Simulation summary

Compound, Symmetry, System, Theory, Result
LiCd, -, "(111) film, about 8 Å thick", PBE, electronic density of states near the Fermi level (within about 0.2 eV) 0.426 states/eV per atom
Se4SnTi, "C2/m, no. 12", "2D form, 1 layer thick", PBEsol, electronic density of states near the Fermi level (within about 0.2 eV) 0.210 states/eV per atom
AsCuSiZr(100) surface, "P4/nmm, no. 129", 3.6 Å slab, PBEsol, electronic density of states near the Fermi level (within about 0.2 eV) 0.684 states/eV per atom
PtCuAl4, R-3m, "(11-20) surface, 8.2 Å film", PBE, electronic density of states near the Fermi level (within about 0.2 eV) 0.411 states/eV per atom
PdPtSi(100) surface, "I-4m2, no. 119", 6.0 Å slab, PBEsol, electronic density of states near the Fermi level (within about 0.2 eV) 0.210 states/eV per atom
GaSiTi2, -, "(010) surface slab, approximately 10 Å thick, indexed in the ordered unit cell, with Al on the outermost Ga sites", LDA, electronic density of states near the Fermi level (within about 0.2 eV) 1.034 states/eV per atom; spin polarization P close to the Fermi level -1.05 %; highest spin magnetic moment among all atomic sites 0.654 μ_B
Cu2Al3, I4/mmm, "(101) surface, 10.9 Å film", PBEsol, electronic density of states near the Fermi level (within about 0.2 eV) 0.404 states/eV per atom
Si4TaW, "Cmmm, no. 65", -, PBEsol, electronic density of states near the Fermi level (within about 0.2 eV) 0.237 states/eV per atom